Computed values

formula & symmetry & system & functional & remark & result \\
\hline
Si & - & substitutional antimony dopant paired with a substitutional arsenic dopant, total magnetic moment 1 μB for q = +1 and 0 μB for q = 0 & HISS & it has rearranged away from the named sites; the pair isn't bound at some charges; such values missed their lab check & vertical defect-to-conduction-band transition energy, initial charge 0 1.08 eV; vertical emission energy for radiative hole capture at charge state 0 0.34 eV \\
baddeleyite (ZrO$_2$) & - & titanium incorporated on the zirconium sublattice, total magnetic moment 1 μB for q = +1 and 0 μB for q = 0 & DD-r2SCAN & the same atoms are lower as another defect; the host also self-traps holes; such values missed their lab check & vertical optical transition energy for hole ionization at q = +1 2.25 eV \\
hexagonal La2O3 & P-3m1 & C on La's site, net spin 0 μB at charge +1 and 1 μB at charge 0 & HISS & one charge is never the lowest (negative U); such values missed their lab check & vertical defect-to-conduction-band transition energy, initial charge 0 1.69 eV \\
baddeleyite-type HfO$_2$ & - & oxygen monovacancy paired with barium incorporated on the hafnium sublattice, O site with 3 Hf ligands, mean bond length 2.08 Å, net spin moment 1 μB when the charge is +1 and 0 μB when it is 0 & HISS & one charge is never the lowest (negative U); the host also self-traps holes; such values missed their lab check & vertical optical transition energy for hole ionization at q = +1 2.64 eV \\
alpha-quartz SiO$_2$ & - & oxygen monovacancy paired with magnesium incorporated on the silicon sublattice, μ$_{tot}$(q = 0) = 0 μB, μ$_{tot}$(q = -1) = 1 μB, q = -1 in a metastable atomic configuration & r²SCAN & such energies were too low in their lab check & vertical defect-to-conduction-band transition energy, initial charge -1 4.87 eV; vertical emission energy for radiative hole capture at charge state -1 1.74 eV \\
sinoite (Si$_2$N$_2$O) & - & germanium incorporated on the silicon sublattice, total magnetic moment 0 μB for q = 0 and 1 μB for q = -1 & HISS & one charge is never the lowest (negative U); such values missed their lab check & vertical defect-to-conduction-band transition energy, initial charge -1 3.14 eV; vertical emission energy for radiative hole capture at charge state -1 4.29 eV \\
corundum (Al$_2$O$_3$) & - & hydrogen interstitial paired with zinc incorporated on the aluminum sublattice, μ$_{tot}$(q = 0) = 0 μB, μ$_{tot}$(q = -1) = 1 μB, q = -1 in a metastable atomic configuration & r²SCAN & one charge is never the lowest (negative U); such energies were too low in their lab check & vertical defect-to-conduction-band transition energy, initial charge -1 5.51 eV; vertical emission energy for radiative hole capture at charge state -1 1.65 eV \\
beta-Si3N4 & P63/m & Ge on Si's site next to Ge on Si's site, net spin 1 μB at charge -1 and 0 μB at charge -2, in a metastable form at charge -2 & HSE & one charge is never the lowest (negative U); such energies were too low in their lab check & vertical defect-to-conduction-band transition energy, initial charge -2 2.25 eV; vertical emission energy for radiative hole capture at charge state -2 3.52 eV \\
4H-SiC & P6$_3$mc, No. 186 & carbon monovacancy paired with vanadium incorporated on the silicon sublattice, on h-site C and h-site Si, spin moment 0 μB for charge -1 and 1 μB for charge -2, metastable state at charge -2 & r²SCAN & such energies were too low in their lab check & vertical defect-to-conduction-band transition energy, initial charge -2 0.42 eV; vertical emission energy for radiative hole capture at charge state -2 2.19 eV \\
alpha-quartz GeO$_2$ & - & germanium monovacancy, μ$_{tot}$(q = 0) = 0 μB, μ$_{tot}$(q = -1) = 1 μB, q = -1 in a metastable atomic configuration & r²SCAN & one charge is never the lowest (negative U); such energies were too low in their lab check & vertical defect-to-conduction-band transition energy, initial charge -1 1.94 eV; vertical emission energy for radiative hole capture at charge state -1 2.28 eV \\
GaP & - & niobium incorporated on the gallium sublattice, total magnetic moment 2 μB for q = 0 and 1 μB for q = -1 & HSE & the spin is unsure; such energies were too low in their lab check & vertical defect-to-conduction-band transition energy, initial charge -1 0.19 eV; vertical emission energy for radiative hole capture at charge state -1 2.06 eV; vertical optical transition energy for hole ionization at q = 0 2.23 eV \\
bixbyite In2O3 & Ia-3 & N on O's site next to interstitial H, net spin 1 μB at charge +3 and 0 μB at charge +2, in a metastable form at charge +3 & r²SCAN & it has rearranged away from the named sites; one charge is never the lowest (negative U); the pair isn't bound at some charges; one charge would lose its carrier to a band; the host also self-traps holes; such energies were too low in their lab check & vertical optical transition energy for hole ionization at q = +3 1.08 eV \\
GaAs & - & tantalum interstitial, total magnetic moment 2 μB for q = +1 and 1 μB for q = 0 & r²SCAN & one charge would lose its carrier to a band; such energies were too low in their lab check & vertical defect-to-conduction-band transition energy, initial charge 0 0.12 eV; vertical emission energy for radiative hole capture at charge state 0 0.84 eV \\
diamond-cubic Ge & Fd-3m & W on Ge's site, net spin 2 μB at charge 0 and 1 μB at charge -1 & DD-r2SCAN & the spin is unsure; such values missed their lab check & vertical defect-to-conduction-band transition energy, initial charge -1 0.07 eV; vertical emission energy for radiative hole capture at charge state -1 0.63 eV \\
monoclinic InGaZnO$_4$ & P2/m, No. 10 & oxygen interstitial paired with hafnium incorporated on the indium sublattice, cation-ordered structure, In site coordinated by 6 O, average distance 2.19 Å, total magnetic moment 0 μB for q = +1 and 1 μB for q = 0, metastable configuration for q = +1 & HISS & a lower electronic state was found; one charge is never the lowest (negative U); such values missed their lab check & vertical defect-to-conduction-band transition energy, initial charge 0 4.04 eV \\
wurtzite ZnO & P63mc & Na on Zn's site next to a vacancy of O, net spin 1 μB at charge 0 and 0 μB at charge -1 & HISS & one charge is never the lowest (negative U); such values missed their lab check & vertical defect-to-conduction-band transition energy, initial charge -1 2.11 eV; vertical emission energy for radiative hole capture at charge state -1 1.36 eV \\
c-BN & - & carbon incorporated on the boron sublattice, total magnetic moment 0 μB for q = +1 and 1 μB for q = 0 & DD-r2SCAN & one charge is never the lowest (negative U); such values missed their lab check & vertical defect-to-conduction-band transition energy, initial charge 0 3.25 eV; vertical emission energy for radiative hole capture at charge state 0 3.43 eV \\
rutile (TiO$_2$) & - & mercury incorporated on the titanium sublattice, μ$_{tot}$(q = 0) = 0 μB, μ$_{tot}$(q = -1) = 1 μB, q = 0 in a metastable atomic configuration & HSE & one charge is never the lowest (negative U); depends on the cell's size; the host also self-traps holes; such energies were too low in their lab check & vertical optical transition energy for hole ionization at q = 0 1.84 eV \\
zinc-blende ZnSe & F-43m & vacancy of Se, net spin 1 μB at charge +1 and 0 μB at charge 0 & r²SCAN & one charge is never the lowest (negative U); such energies were too low in their lab check & vertical optical transition energy for hole ionization at q = +1 1.84 eV \\
MgO & - & zirconium incorporated on the magnesium sublattice, total magnetic moment 1 μB for q = +1 and 2 μB for q = 0 & HSE & such energies were too low in their lab check & vertical defect-to-conduction-band transition energy, initial charge 0 1.92 eV; vertical emission energy for radiative hole capture at charge state 0 4.62 eV \\
AlN & - & aluminum interstitial, μ$_{tot}$(q = +3) = 0 μB, μ$_{tot}$(q = +2) = 1 μB, q = +2 in a metastable atomic configuration & HSE & one charge is never the lowest (negative U); such energies were too low in their lab check & vertical defect-to-conduction-band transition energy, initial charge +2 3.50 eV; vertical emission energy for radiative hole capture at charge state +2 2.09 eV \\
ordered Hf$_{0.5}$Zr$_{0.5}$O$_2$ & Pc, No. 7 & oxygen divacancy, two O sites: 2 Hf + 2 Zr at d̄ = 2.19 Å, and 2 Hf + 2 Zr at d̄ = 2.19 Å, M = 1 μB (q = -1), 0 μB (q = -2), metastable at q = -2 & HISS & one charge is never the lowest (negative U); such values missed their lab check & vertical defect-to-conduction-band transition energy, initial charge -2 1.29 eV \\
fluorite CaF$_2$ & - & lanthanum incorporated on the calcium sublattice, μ$_{tot}$(q = 0) = 1 μB, μ$_{tot}$(q = -1) = 0 μB, q = 0 in a metastable atomic configuration & r²SCAN & such energies were too low in their lab check & vertical defect-to-conduction-band transition energy, initial charge -1 1.93 eV; vertical emission energy for radiative hole capture at charge state -1 6.10 eV \\
beta-Ga$_2$O$_3$ & C2/m, No. 12 & rhodium incorporated on the gallium sublattice, Ga site with 6 O ligands, mean bond length 2.00 Å, net spin moment 2 μB when the charge is +2 and 1 μB when it is +1 & r²SCAN & one charge would lose its carrier to a band; the host also self-traps holes; such energies were too low in their lab check & vertical optical transition energy for hole ionization at q = +2 0.52 eV \\